At the HSE06 level, Sc2Zr2FeRuCo2 [I4mm] shows an incompressibility of 150 GPa. At the r2SCAN level, Cd2Sn2PSb3 [C2] (remark: doubtful: the gap is so narrow that the bands may be crossed or inverted) shows a calculated energy band gap of 0.03 eV. At the r²SCAN+D3(BJ) level, MgScGa6 [P4/mmm] shows a density of states N(E) averaged over approximately EF ± 0.2 eV of 0.416 states/eV per atom. At the HSE06 level, Hf2NiGa3 [R-3m] shows a cell volume per atom of 15.9 Å3/atom. At the PET-OMAD-S (machine-learned potential) level, Ni2AuPb [Fm-3m] (remark: without LO-TO splitting) shows a highest optical phonon frequency at Γ of 180 cm-1. According to PBEsol, NiPtPd8Bi2 [C2/m] (at 6 GPa) has a density of states N(E) averaged over approximately EF ± 0.4 eV of 0.843 states/eV per atom. At the rVV10 level, HgSbP [Cm] (ε_[010] = +1.6%, uniaxial) shows a cell volume per atom of 29.2 Å3/atom. According to LDA, Rb2NaRhI2Br4 [C2/m] has an effective mass of electrons of 0.94 m_e. At the BEEF-vdW level, SrCa3Rh [Pm-3m] shows a lowest q = 0 optical phonon frequency ν_opt (minus sign if imaginary) of 46.03 cm-1. According to PBEsol, Si4GeSn3 [P2] (ε = +2.4% along [001], all other strain components zero) has a calculated energy band gap of 0.00 eV. According to MACE-MPA-0 (machine-learned potential), ScY2AlO6 [C2/m] has a Hill-averaged shear modulus GH of 65.45 GPa, an E_VRH of 173.2 GPa, a Hill-averaged Poisson ratio of 0.323, an aggregate compressional wave velocity VP of 7.133 km s⁻¹, a shear sound speed (polycrystalline) of 3.644 km s⁻¹ and a Debye temperature from elastic constants of 536.2 K. At the r2SCAN level, Ti3VAl2N2 [P3m1] shows a density of states N(E) averaged over approximately EF ± 0.2 eV of 0.526 states/eV per atom. According to LDA, ZrPtSSe3 [Pm] (remark: doubtful: it includes the strain energy of another functional's geometry) has a heat of formation of -0.85 eV/atom. According to TASK, In2SeS [Cm] (ε_[010] = -1%, uniaxial) has a calculated smallest direct gap of 2.365 eV. At the DD-RSH-CAM+SOC level, Mg2CdSe2Te [Cmc21] (-3% uniaxial strain along [100]) shows a calculated smallest direct gap of 3.097 eV. According to MACE-MPA-0 (machine-learned potential), ZrW2Mo2C5 [P3m1] has an elastic constant C44 of 104.4 GPa, a Hill-averaged Poisson ratio of 0.323, an aggregate compressional wave velocity VP of 7.156 km s⁻¹, a shear sound speed (polycrystalline) of 3.656 km s⁻¹ and a Debye temperature from elastic constants of 551.1 K. At the GW (G₀W₀@HSE06) level, In2GaAlP2As2 [Cm] shows a calculated energy band gap of 1.66 eV. At the PBEsol level, Sr2AgZn [Fm-3m] shows a cell volume per atom of 28.2 Å3/atom. According to HISS, VNbC2 [P-6m2] (remark: without LO-TO splitting) has a highest optical phonon frequency at Γ of 802 cm-1. According to r²SCAN+D3(BJ), Zr2SiAsTe2 [P-4m2] (+2.25% biaxial strain in the (001) plane, other dimensions held) has a mean distance to the closest neighbouring atom of 2.836 Å, a shortest bond length from Zr to its first coordination sphere of 2.805 Å and a distance from Zr to its farthest first-shell neighbor of 3.007 Å. At the HSE06 level, SnPbSi2O8 [P2/m] shows a calculated smallest direct gap of 2.529 eV. According to PET-OMat-S (machine-learned potential), CaHfAu2 [P4/mmm] (remark: without LO-TO splitting) has a highest optical phonon frequency at Γ of 177 cm-1. According to PBEsol, half-Heusler TiPdSn has a heat of formation of -0.63 eV/atom. According to r2SCAN, Na2LaScSeS3 [Pm] (remark: doubtful) has an effective mass of electrons of 0.73 m_e.